Relaxed structures from a DFT study of these cases:
- Mo(CO)6 adsorbed on a full inhibitor layer of butylphosphonic acid (bound by BuPO3H2 → PC4H10O3* + ½ H2; 5.6 per nm²) on bare TiN(100)
- the reaction [C4H10O3P]* + Mo(CO)6 → [C4H10O3P]Mo(CO)5* + CO at a full inhibitor layer of butylphosphonic acid (bound by BuPO3H2 → PC4H10O3* + ½ H2; 5.6 per nm²) on bare TiN(100)
- the reaction Mo(CO)6 → Mo(CO)5* + CO* at a full inhibitor layer of butylphosphonic acid (bound by BuPO3H2 → PC4H10O3* + ½ H2; 5.6 per nm²) on bare TiN(100)
- Mo(CO)6 adsorbed on a full inhibitor layer of butylphosphonic acid (bound by BuPO3H2 → PC4H10O3* + ½ H2; 5.6 per nm²), less one molecule per cell, on bare TiN(100)
- the reaction [C4H10O3P]* + Mo(CO)6 → [C4H10O3P]Mo(CO)5* + CO at a full inhibitor layer of butylphosphonic acid (bound by BuPO3H2 → PC4H10O3* + ½ H2; 5.6 per nm²), less one molecule per cell, on bare TiN(100)
- the reaction Mo(CO)6 → Mo(CO)5* + CO* at a full inhibitor layer of butylphosphonic acid (bound by BuPO3H2 → PC4H10O3* + ½ H2; 5.6 per nm²), less one molecule per cell, on bare TiN(100)

They can include metastable forms and reference structures, such as a clean host or a free molecule. Learned potentials proposed many of the starting structures, and made any amorphous part.

A slab (C46H100MoN80O36P10Ti80), relaxed in r2SCAN+rVV10 with the first 80 atoms held:
353
Lattice="13.3585 0 0 0 13.3585 0 0 0 35" pbc="T T F"
N 0 0 6
N 6.679 0 6
Ti 4.676 0.668 6
Ti 11.355 0.668 6
N 2.672 1.336 6
N 9.351 1.336 6
Ti 0.668 2.004 6
Ti 7.347 2.004 6
N 5.343 2.672 6
N 12.023 2.672 6
Ti 3.34 3.34 6
Ti 10.019 3.34 6
N 1.336 4.008 6
N 8.015 4.008 6
Ti 6.011 4.676 6
Ti 12.691 4.676 6
N 4.008 5.343 6
N 10.687 5.343 6
Ti 2.004 6.011 6
Ti 8.683 6.011 6
N 0 6.679 6
N 6.679 6.679 6
Ti 4.676 7.347 6
Ti 11.355 7.347 6
N 2.672 8.015 6
N 9.351 8.015 6
Ti 0.668 8.683 6
Ti 7.347 8.683 6
N 5.343 9.351 6
N 12.023 9.351 6
Ti 3.34 10.019 6
Ti 10.019 10.019 6
N 1.336 10.687 6
N 8.015 10.687 6
Ti 6.011 11.355 6
Ti 12.691 11.355 6
N 4.008 12.023 6
N 10.687 12.023 6
Ti 2.004 12.691 6
Ti 8.683 12.691 6
Ti 0 0 8.112
Ti 6.679 0 8.112
N 4.676 0.668 8.112
N 11.355 0.668 8.112
Ti 2.672 1.336 8.112
Ti 9.351 1.336 8.112
N 0.668 2.004 8.112
N 7.347 2.004 8.112
Ti 5.343 2.672 8.112
Ti 12.023 2.672 8.112
N 3.34 3.34 8.112
N 10.019 3.34 8.112
Ti 1.336 4.008 8.112
Ti 8.015 4.008 8.112
N 6.011 4.676 8.112
N 12.691 4.676 8.112
Ti 4.008 5.343 8.112
Ti 10.687 5.343 8.112
N 2.004 6.011 8.112
N 8.683 6.011 8.112
Ti 0 6.679 8.112
Ti 6.679 6.679 8.112
N 4.676 7.347 8.112
N 11.355 7.347 8.112
Ti 2.672 8.015 8.112
Ti 9.351 8.015 8.112
N 0.668 8.683 8.112
N 7.347 8.683 8.112
Ti 5.343 9.351 8.112
Ti 12.023 9.351 8.112
N 3.34 10.019 8.112
N 10.019 10.019 8.112
Ti 1.336 10.687 8.112
Ti 8.015 10.687 8.112
N 6.011 11.355 8.112
N 12.691 11.355 8.112
Ti 4.008 12.023 8.112
Ti 10.687 12.023 8.112
N 2.004 12.691 8.112
N 8.683 12.691 8.112
Ti 4.675 0.672 10.228
Ti 11.357 0.666 10.222
Ti 0.667 2.008 10.228
Ti 7.349 2.002 10.222
Ti 3.341 3.337 10.222
Ti 10.019 3.343 10.229
Ti 6.011 4.679 10.228
Ti 12.692 4.673 10.222
Ti 2.003 6.015 10.228
Ti 8.685 6.009 10.222
Ti 4.677 7.344 10.221
Ti 11.354 7.351 10.228
Ti 0.67 8.681 10.221
Ti 7.347 8.687 10.228
Ti 3.339 10.023 10.228
Ti 10.021 10.017 10.221
Ti 6.013 11.353 10.221
Ti 12.69 11.359 10.228
Ti 2.006 12.689 10.222
Ti 8.683 12.695 10.228
N 0.003 0.002 10.257
N 6.679 0 10.255
N 2.671 1.336 10.255
N 9.354 1.338 10.257
N 5.346 2.674 10.256
N 12.022 2.672 10.256
N 1.338 4.009 10.256
N 8.014 4.007 10.256
N 4.007 5.343 10.256
N 10.689 5.345 10.256
N -0.001 6.679 10.255
N 6.681 6.681 10.256
N 2.674 8.017 10.255
N 9.35 8.015 10.255
N 5.343 9.351 10.255
N 12.025 9.353 10.255
N 1.335 10.687 10.255
N 8.018 10.689 10.256
N 4.01 12.025 10.256
N 10.686 12.023 10.255
N 4.669 0.685 12.303
N 11.362 0.653 12.285
N 0.662 2.021 12.304
N 7.354 1.988 12.284
N 3.346 3.324 12.284
N 10.013 3.357 12.305
N 6.005 4.692 12.305
N 12.697 4.66 12.284
N 1.997 6.028 12.305
N 8.689 5.996 12.283
N 4.682 7.331 12.283
N 11.348 7.364 12.304
N 0.674 8.668 12.283
N 7.341 8.7 12.303
N 3.333 10.036 12.303
N 10.026 10.003 12.283
N 6.018 11.339 12.283
N 12.685 11.372 12.303
N 2.011 12.676 12.284
N 8.677 12.708 12.304
Ti 0.001 0.004 12.361
Ti 6.685 0.001 12.375
Ti 2.677 1.337 12.375
Ti 9.352 1.34 12.363
Ti 5.344 2.675 12.361
Ti 12.028 2.673 12.378
Ti 1.335 4.011 12.361
Ti 8.02 4.008 12.377
Ti 4.012 5.344 12.376
Ti 10.687 5.346 12.361
Ti 0.005 6.68 12.376
Ti 6.678 6.682 12.359
Ti 2.671 8.018 12.358
Ti 9.356 8.016 12.375
Ti 5.349 9.352 12.374
Ti 12.023 9.355 12.358
Ti 1.342 10.688 12.373
Ti 8.016 10.69 12.359
Ti 4.008 12.027 12.36
Ti 10.693 12.024 12.375
O 9.171 7.886 14.35
O 5.166 9.222 14.349
O 1.161 10.56 14.349
O 10.513 11.895 14.35
O 0.205 0.104 14.446
O 2.498 1.214 14.353
O 9.557 1.438 14.449
O 11.849 2.548 14.356
O 5.544 2.769 14.445
O 7.838 3.879 14.353
O 1.534 4.104 14.446
O 3.829 5.211 14.353
O 10.887 5.44 14.444
O 13.18 6.549 14.351
O 6.877 6.777 14.442
O 2.871 8.115 14.44
O 12.224 9.454 14.439
O 8.218 10.787 14.442
O 4.21 12.124 14.443
O 6.505 13.233 14.35
P 1.317 0.829 15.227
P 10.667 2.165 15.231
P 6.653 3.498 15.225
P 2.642 4.835 15.225
P 11.994 6.174 15.223
P 7.986 7.506 15.222
P 3.981 8.841 15.221
P 13.335 10.179 15.221
P 9.33 11.512 15.223
P 5.323 12.848 15.224
H 8.93 0.253 15.294
H 4.914 1.585 15.298
H 0.903 2.923 15.302
H 10.258 4.262 15.298
H 6.246 5.595 15.288
H 2.241 6.934 15.281
H 11.595 8.275 15.275
H 7.588 9.605 15.284
H 3.582 10.94 15.286
H 12.935 12.279 15.287
O 4.772 0.793 15.899
O 0.765 2.131 15.904
O 10.114 3.471 15.901
O 6.098 4.805 15.89
O 2.089 6.145 15.884
O 11.439 7.486 15.878
O 7.433 8.815 15.885
O 3.429 10.149 15.886
O 12.784 11.487 15.887
O 8.78 12.819 15.893
H 11.332 0.169 16.298
H 7.313 1.504 16.304
H 3.294 2.844 16.326
H 12.647 4.187 16.338
H 8.649 5.513 16.302
H 4.637 6.843 16.295
H 0.631 8.18 16.296
H 9.996 9.512 16.286
H 5.993 10.846 16.269
H 1.986 12.186 16.277
C 11.202 1.199 16.64
C 7.186 2.536 16.639
C 3.171 3.881 16.647
C 12.523 5.227 16.649
C 8.516 6.545 16.636
C 4.511 7.875 16.632
C 0.507 9.213 16.631
C 9.865 10.542 16.629
C 5.863 11.872 16.622
C 1.857 13.213 16.629
H 6.858 12.261 16.847
H 2.853 0.242 16.854
H 12.197 1.588 16.867
H 8.182 2.925 16.862
H 4.169 4.269 16.864
H 0.162 5.619 16.863
H 9.51 6.937 16.862
H 5.508 8.262 16.855
H 1.505 9.599 16.851
H 10.86 10.932 16.853
H 9.316 0.908 17.665
H 5.307 2.235 17.677
H 1.302 3.575 17.702
H 10.664 4.907 17.712
H 6.639 6.228 17.668
H 2.636 7.565 17.669
H 11.998 8.893 17.677
H 7.995 10.21 17.667
H 3.99 11.553 17.663
H 13.336 12.911 17.662
C 10.326 1.25 17.893
C 6.311 2.602 17.892
C 2.298 3.973 17.9
C 11.65 5.334 17.9
C 7.637 6.609 17.885
C 3.636 7.942 17.884
C 12.994 9.284 17.885
C 8.991 10.595 17.882
C 4.997 11.908 17.882
C 0.988 13.253 17.886
H 11.5 6.39 18.149
H 0.906 0.926 18.245
H 10.244 2.286 18.241
H 6.211 3.645 18.213
H 2.174 5.025 18.179
H 7.522 7.653 18.198
H 3.526 8.985 18.198
H 12.872 10.33 18.186
H 8.872 11.636 18.201
H 4.905 12.941 18.236
H 5.769 10.031 18.58
H 1.748 11.367 18.577
H 11.075 12.729 18.61
H 7.081 0.753 18.662
H 8.431 4.777 18.676
H 4.419 6.103 18.668
H 0.434 7.464 18.692
H 9.796 8.761 18.656
H 3.096 2.173 18.766
H 12.468 3.578 18.84
C 10.907 0.382 19.003
C 6.913 1.776 19.022
C 8.246 5.801 19.025
C 4.243 7.128 19.02
C 0.257 8.493 19.029
C 9.609 9.782 19.014
C 5.607 11.041 18.978
C 1.581 12.373 18.981
C 2.922 3.215 19.066
C 12.287 4.631 19.092
H 6.6 11.428 19.229
H 11.895 0.765 19.281
H 7.904 2.173 19.269
H 3.911 3.635 19.28
H 13.273 5.07 19.279
H 9.229 6.215 19.27
H 5.231 7.533 19.265
H 1.246 8.906 19.258
H 10.591 10.198 19.261
H 2.57 12.753 19.258
H 3.766 10.559 20.023
H 13.079 11.871 19.983
H 9.043 13.241 19.995
H 5.068 1.304 20.062
H 6.407 5.312 20.069
H 2.397 6.663 20.062
H 11.781 8.042 20.095
H 7.775 9.274 20.058
C 10.02 0.306 20.238
H 1.11 2.746 20.167
H 10.497 4.181 20.237
C 4.758 10.967 20.238
C 0.705 12.284 20.22
C 6.047 1.74 20.273
C 2.069 3.246 20.326
C 7.38 5.765 20.275
C 3.379 7.095 20.272
C 12.764 8.478 20.29
C 8.746 9.73 20.267
C 11.44 4.72 20.354
H 1.857 4.274 20.634
H 11.2 5.76 20.591
H 9.854 1.298 20.665
H 5.881 2.747 20.667
H 7.199 6.773 20.659
H 3.217 8.102 20.666
H 12.605 9.489 20.673
H 8.562 10.732 20.661
H 4.619 11.957 20.675
H 0.546 13.274 20.654
H 5.225 10.33 20.993
H 1.159 11.648 20.984
H 10.472 13.042 21.013
H 6.513 1.146 21.062
H 7.857 5.187 21.07
H 3.845 6.5 21.061
H 13.237 7.893 21.082
H 9.228 9.146 21.055
H 2.577 2.752 21.156
H 11.962 4.296 21.213
O 12.358 1.856 21.867
O 3.269 0.258 22.021
C 13.071 1.505 22.687
C 2.437 0.459 22.777
O 13.151 11.276 23.69
C 0.218 12.318 23.879
Mo 0.976 0.85 24.158
C 1.729 2.755 24.325
O 2.149 3.815 24.381
C 2.228 0.166 25.64
C 12.902 1.263 25.575
O 12.114 1.496 26.366
O 2.921 13.139 26.461

A slab (C46H100MoN80O36P10Ti80), relaxed in r2SCAN+rVV10 with the first 80 atoms held:
353
Lattice="13.3585 0 0 0 13.3585 0 0 0 35" pbc="T T F"
N 0 0 6
N 6.679 0 6
Ti 4.676 0.668 6
Ti 11.355 0.668 6
N 2.672 1.336 6
N 9.351 1.336 6
Ti 0.668 2.004 6
Ti 7.347 2.004 6
N 5.343 2.672 6
N 12.023 2.672 6
Ti 3.34 3.34 6
Ti 10.019 3.34 6
N 1.336 4.008 6
N 8.015 4.008 6
Ti 6.011 4.676 6
Ti 12.691 4.676 6
N 4.008 5.343 6
N 10.687 5.343 6
Ti 2.004 6.011 6
Ti 8.683 6.011 6
N 0 6.679 6
N 6.679 6.679 6
Ti 4.676 7.347 6
Ti 11.355 7.347 6
N 2.672 8.015 6
N 9.351 8.015 6
Ti 0.668 8.683 6
Ti 7.347 8.683 6
N 5.343 9.351 6
N 12.023 9.351 6
Ti 3.34 10.019 6
Ti 10.019 10.019 6
N 1.336 10.687 6
N 8.015 10.687 6
Ti 6.011 11.355 6
Ti 12.691 11.355 6
N 4.008 12.023 6
N 10.687 12.023 6
Ti 2.004 12.691 6
Ti 8.683 12.691 6
Ti 0 0 8.112
Ti 6.679 0 8.112
N 4.676 0.668 8.112
N 11.355 0.668 8.112
Ti 2.672 1.336 8.112
Ti 9.351 1.336 8.112
N 0.668 2.004 8.112
N 7.347 2.004 8.112
Ti 5.343 2.672 8.112
Ti 12.023 2.672 8.112
N 3.34 3.34 8.112
N 10.019 3.34 8.112
Ti 1.336 4.008 8.112
Ti 8.015 4.008 8.112
N 6.011 4.676 8.112
N 12.691 4.676 8.112
Ti 4.008 5.343 8.112
Ti 10.687 5.343 8.112
N 2.004 6.011 8.112
N 8.683 6.011 8.112
Ti 0 6.679 8.112
Ti 6.679 6.679 8.112
N 4.676 7.347 8.112
N 11.355 7.347 8.112
Ti 2.672 8.015 8.112
Ti 9.351 8.015 8.112
N 0.668 8.683 8.112
N 7.347 8.683 8.112
Ti 5.343 9.351 8.112
Ti 12.023 9.351 8.112
N 3.34 10.019 8.112
N 10.019 10.019 8.112
Ti 1.336 10.687 8.112
Ti 8.015 10.687 8.112
N 6.011 11.355 8.112
N 12.691 11.355 8.112
Ti 4.008 12.023 8.112
Ti 10.687 12.023 8.112
N 2.004 12.691 8.112
N 8.683 12.691 8.112
Ti 4.675 0.672 10.228
Ti 11.356 0.666 10.222
Ti 0.667 2.008 10.228
Ti 7.349 2.002 10.222
Ti 3.341 3.337 10.222
Ti 10.018 3.343 10.229
Ti 6.011 4.679 10.229
Ti 12.692 4.673 10.222
Ti 2.003 6.014 10.228
Ti 8.684 6.008 10.222
Ti 4.677 7.344 10.222
Ti 11.354 7.35 10.228
Ti 0.669 8.68 10.221
Ti 7.347 8.686 10.228
Ti 3.339 10.022 10.228
Ti 10.02 10.017 10.221
Ti 6.013 11.352 10.222
Ti 12.69 11.359 10.228
Ti 2.006 12.688 10.222
Ti 8.683 12.695 10.228
N 0.002 0.002 10.256
N 6.679 0 10.255
N 2.671 1.336 10.255
N 9.353 1.338 10.257
N 5.345 2.673 10.256
N 12.022 2.671 10.256
N 1.338 4.009 10.256
N 8.014 4.007 10.256
N 4.007 5.343 10.256
N 10.689 5.345 10.256
N -0.001 6.679 10.255
N 6.681 6.681 10.256
N 2.674 8.016 10.255
N 9.35 8.015 10.255
N 5.343 9.35 10.255
N 12.025 9.353 10.255
N 1.335 10.686 10.255
N 8.017 10.688 10.256
N 4.01 12.024 10.256
N 10.686 12.022 10.255
N 4.669 0.685 12.304
N 11.361 0.652 12.285
N 0.661 2.021 12.304
N 7.354 1.987 12.285
N 3.346 3.323 12.284
N 10.012 3.356 12.306
N 6.004 4.692 12.305
N 12.697 4.659 12.284
N 1.997 6.028 12.305
N 8.689 5.995 12.284
N 4.681 7.33 12.283
N 11.348 7.364 12.304
N 0.674 8.667 12.283
N 7.34 8.7 12.304
N 3.333 10.036 12.303
N 10.025 10.003 12.283
N 6.018 11.338 12.284
N 12.684 11.372 12.303
N 2.011 12.675 12.284
N 8.677 12.708 12.304
Ti 0 0.003 12.359
Ti 6.685 0.001 12.375
Ti 2.677 1.337 12.374
Ti 9.352 1.339 12.362
Ti 5.343 2.674 12.361
Ti 12.028 2.673 12.378
Ti 1.335 4.01 12.36
Ti 8.02 4.008 12.377
Ti 4.012 5.343 12.377
Ti 10.686 5.346 12.36
Ti 0.005 6.68 12.375
Ti 6.678 6.681 12.359
Ti 2.671 8.017 12.358
Ti 9.356 8.016 12.375
Ti 5.349 9.352 12.374
Ti 12.022 9.354 12.358
Ti 1.342 10.688 12.374
Ti 8.015 10.69 12.359
Ti 4.007 12.026 12.359
Ti 10.693 12.024 12.375
O 5.165 9.22 14.35
O 1.16 10.558 14.35
O 6.505 13.231 14.35
O 0.203 0.102 14.444
O 2.497 1.212 14.351
O 9.556 1.436 14.45
O 11.848 2.546 14.355
O 5.544 2.768 14.446
O 7.837 3.877 14.354
O 1.533 4.104 14.446
O 3.828 5.211 14.353
O 10.886 5.441 14.444
O 13.18 6.55 14.351
O 6.877 6.777 14.443
O 9.171 7.885 14.35
O 2.87 8.113 14.441
O 12.223 9.453 14.441
O 8.217 10.787 14.444
O 10.512 11.894 14.351
O 4.21 12.122 14.443
P 1.314 0.827 15.224
P 10.665 2.164 15.231
P 6.652 3.497 15.227
P 2.642 4.833 15.226
P 11.994 6.173 15.223
P 7.986 7.506 15.223
P 3.981 8.84 15.222
P 13.334 10.178 15.222
P 9.329 11.512 15.224
P 5.322 12.846 15.223
H 8.93 0.253 15.294
H 4.916 1.585 15.295
H 0.904 2.922 15.298
H 10.258 4.261 15.297
H 6.247 5.595 15.289
H 2.241 6.933 15.285
H 11.595 8.274 15.278
H 7.588 9.605 15.286
H 3.582 10.939 15.286
H 12.933 12.278 15.287
O 4.771 0.792 15.896
O 0.763 2.13 15.9
O 10.112 3.47 15.9
O 6.098 4.804 15.891
O 2.089 6.143 15.887
O 11.439 7.484 15.881
O 7.433 8.814 15.886
O 3.429 10.148 15.887
O 12.783 11.486 15.888
O 8.779 12.819 15.894
H 11.332 0.168 16.3
H 7.314 1.502 16.303
H 3.298 2.84 16.315
H 12.647 4.184 16.328
H 8.648 5.511 16.3
H 4.638 6.842 16.295
H 0.63 8.179 16.296
H 9.993 9.512 16.289
H 5.991 10.845 16.274
H 1.984 12.184 16.274
C 11.202 1.199 16.641
C 7.184 2.533 16.64
C 3.171 3.875 16.644
C 12.523 5.222 16.645
C 8.516 6.543 16.636
C 4.511 7.874 16.632
C 0.507 9.212 16.632
C 9.863 10.542 16.631
C 5.861 11.872 16.624
C 1.855 13.211 16.624
H 2.852 0.24 16.847
H 6.857 12.261 16.849
H 12.197 1.589 16.866
H 8.179 2.924 16.866
H 4.167 4.264 16.867
H 0.162 5.611 16.862
H 9.511 6.935 16.862
H 5.508 8.261 16.857
H 1.505 9.597 16.852
H 10.859 10.932 16.855
H 9.319 0.905 17.67
H 5.301 2.233 17.669
H 1.292 3.576 17.681
H 10.656 4.914 17.697
H 6.637 6.233 17.666
H 2.633 7.568 17.667
H 11.994 8.9 17.676
H 7.99 10.221 17.668
H 3.987 11.555 17.661
H 13.338 12.905 17.665
C 10.327 1.252 17.895
C 6.305 2.594 17.89
C 2.293 3.952 17.894
C 11.648 5.319 17.895
C 7.637 6.606 17.885
C 3.636 7.937 17.884
C 12.994 9.281 17.886
C 8.99 10.598 17.884
C 4.992 11.914 17.881
C 0.989 13.253 17.883
H 0.904 0.928 18.238
H 10.242 2.289 18.239
H 6.208 3.634 18.219
H 2.184 4.999 18.199
H 11.517 6.373 18.166
H 7.53 7.648 18.205
H 3.532 8.979 18.206
H 12.88 10.326 18.196
H 8.878 11.638 18.207
H 4.896 12.95 18.227
H 7.066 0.735 18.647
H 5.761 10.044 18.6
H 1.75 11.371 18.582
H 11.08 12.735 18.619
H 3.065 2.118 18.705
H 8.417 4.761 18.661
H 4.408 6.089 18.655
H 0.416 7.447 18.68
H 9.778 8.754 18.652
H 12.437 3.528 18.788
C 10.914 0.389 19.008
C 6.9 1.755 19.016
C 2.896 3.15 19.041
C 8.242 5.785 19.019
C 4.239 7.112 19.016
C 0.25 8.475 19.025
C 9.601 9.775 19.013
C 5.598 11.059 18.987
C 1.592 12.381 18.979
C 12.27 4.576 19.071
H 6.591 11.447 19.238
H 2.587 12.761 19.238
H 11.902 0.774 19.281
H 7.89 2.146 19.272
H 3.886 3.553 19.281
H 13.262 4.994 19.275
H 9.228 6.189 19.266
H 5.228 7.51 19.263
H 1.242 8.878 19.256
H 10.588 10.181 19.26
H 5.046 1.282 20.044
H 3.756 10.581 20.031
H 13.101 11.906 20.016
H 9.048 13.264 20.006
H 1.056 2.683 20.097
H 6.398 5.306 20.06
H 2.392 6.646 20.056
H 11.769 8.033 20.088
H 7.762 9.288 20.058
C 10.031 0.321 20.246
H 10.46 4.136 20.187
C 4.744 10.998 20.244
C 0.736 12.309 20.232
C 6.029 1.708 20.263
C 2.028 3.143 20.292
C 11.42 4.638 20.332
C 7.377 5.745 20.27
C 3.375 7.075 20.268
C 12.756 8.458 20.286
C 8.74 9.729 20.267
H 11.211 5.674 20.612
H 9.875 1.314 20.675
H 5.869 2.71 20.671
H 1.845 4.159 20.652
H 7.208 6.75 20.665
H 3.216 8.079 20.668
H 12.607 9.468 20.677
H 8.569 10.732 20.666
H 4.597 11.993 20.667
H 0.598 13.304 20.663
H 6.488 1.1 21.046
H 5.211 10.375 21.011
H 1.198 11.672 20.99
H 10.48 13.051 21.018
H 2.51 2.587 21.099
H 7.847 5.153 21.058
H 3.84 6.474 21.053
H 13.225 7.865 21.074
H 9.215 9.135 21.052
H 11.922 4.16 21.173
O 12.393 1.797 21.992
O 3.314 0.227 22.256
C 13.063 1.371 22.813
C 2.437 0.348 22.977
O 13.136 11.045 23.531
C 0.177 12.076 23.812
Mo 0.882 0.587 24.296
C 1.58 2.472 24.724
O 1.966 3.522 24.946
C 12.705 0.838 25.639
C 2.047 13.144 25.789
O 11.854 0.98 26.386
O 2.69 12.699 26.62
